Calculated properties

Crystal; Case; Functional; Remark; Hf-177 isotropic HFCC [MHz]; ¹⁷⁷Hf dipolar HFC A_dip (A∥ = A_iso + 2A_dip) [MHz]
baddeleyite-type hafnium oxide; N_O-Li_i complex, charge -1, spin 1/2, on the O site with 4 Hf at a mean 2.20 Å, about C1 symmetry, nucleus: Hf with 7 O at 2.11 to 2.26 Å and 1 Li at 2.80 Å, with the most spin; r2SCAN on HSE06 geometries; "hardly checked against measurements for such a metal; this charge is never the stable one; the orbital term is left out, and may be large; the isotropic part lacks core polarization"; -26.7; 5.51